Simulation summary

diamond cubic Si (Fd-3m), Ga on Si's site next to interstitial Fe, charge +1, spin 2, about Cs symmetry, nucleus: Fe with 1 Ga at 2.43 Å and 9 Si at 2.46 to 2.89 Å, part of the defect and with the most spin
functional: r2SCAN on HSE06 geometries
net spin on the atom (in its Voronoi cell): 2.821 electrons